Computed values

compound, space group, case, theory, result
Na6ZnSn2, C2/m, -0.8% biaxial strain in the (010) plane, r2SCAN, longest distance from Zn to its first shell of neighbours 2.558 Å; strain normal to the (010) plane 0.305 %
Ti6BC3, Amm2, -, PBEsol, calculated band gap 0.00 eV
CsLaAu4O8 (cesium lanthanum gold oxide), I-4, -, MACE-MPA-0+D3(BJ) (machine-learned potential), energy of formation -1.09 eV per atom
Hf4Ni7Ge6 (hafnium nickel germanide), Im-3m, -, PET-OMat-S (machine-learned potential), energy of formation -0.58 eV per atom